the aqueous oxidation of the Si-Si bond of SiH(NH2)2-SiH3 (a cluster model of silicon-rich nitride) by H2O2, 3 further explicit waters, etchant at 1 mol/L, multistep oxidation by ωB97M-V/SMD//B3LYP-D4 (remark: this method missed its lab check) → Gibbs free energy of the reactant complex relative to the separated reactants at 25 °C 22.3 kJ/mol, ΔG(separated reactants → intermediate adduct) at 25 °C -11.6 kJ/mol, G(TS2) − G(separated reactants) for Si–O bond making, Si–Si and O–O bond breaking and H transfer at 25 °C 26.3 kJ/mol, Gibbs energy ΔG of the post-reactive complex relative to the reactants at infinite separation (25 °C) -565.9 kJ/mol
hydroxylated MgO(111), with 13.1 bridging OH per nm², after adsorbing 1.1 HCl per nm², 0.92 nm² cell by r2SCAN+rVV10 (remark: from a provisional projection) → ⟨ICOHP⟩ of intact O–Mg back bonds, before modification, surface O sites taking up 1 added H -1.52 eV, average O-Mg back-bond ICOHP after surface modification (unbroken bonds, surface O with 1 added H) -0.86 eV